Calculated properties

a free-standing (111) film of 5 cation layers cut from cubic (fluorite, Fm-3m) CeO2, with 3 NH3 taken up on each face per 51 Å² cell by r2SCAN+rVV10 (remark: not checked against measurements) => surface stress σs parallel to the 7.67 Å side of the cell (+ tensile, − compressive) 2.92 N/m, in-plane surface stress normal to the 7.67 Å lattice vector (positive = tensile) 3.03 N/m, unsigned shear surface stress along the cell's 7.67 Å side 0.03 N/m